Computed values

HSE06 run on Ti2S [P6_3/mmc] finished: density of states within about 0.2 eV of the Fermi level = 0.419 states/eV per atom
LDA run on Ba2SH2 [P-3m1] finished: hole mass (harmonic mean over directions) = 0.646 m_e
rVV10 run on CdCuI3 [C2/m] finished: shear modulus (Hill average) = 8.99 GPa, Young's modulus (Hill average) = 23.84 GPa, Poisson's ratio (Hill average) = 0.326
r2SCAN-L run on LiNaO2 [P6_3/mmc] finished: mean electron mass = 0.63 m_e